Computed values

An oxygen interstitial paired with a vacancy on the silicon sublattice (O_i–V_Si) in 4H-SiC (4H polytype, charge -1, spin 1/2, on the hexagonal site of Si, about Cs symmetry, nucleus: Si with 4 C at 1.84 to 1.90 Å, 1.84 Å from the atom with the most spin) was studied in DFT-HSE06 (remark: the isotropic part lacks core polarization), where its isotropic ²⁹Si hyperfine coupling a equals 29.6 MHz and its axial ²⁹Si hyperfine coupling b (A∥ = a + 2b) equals 0.53 MHz.